Computed values

Formula	Symmetry	Case	Method	Remark	Double donor level (+2/+1) above E<sub>v</sub> [eV]	Double donor level (+2/+1) below E<sub>c</sub> [eV]	Donor level (+1/0) above E<sub>v</sub> [eV]	Donor level (+1/0) below E<sub>c</sub> [eV]
ordered Mg<sub>0.75</sub>Zn<sub>0.25</sub>O	Cm	V<sub>O</sub>, Wyckoff site 2a, x = 0.3, y = 0, z = 0.3	DD-RSH-CAM	further charges may be stable	3.69	2.71	4.00	2.40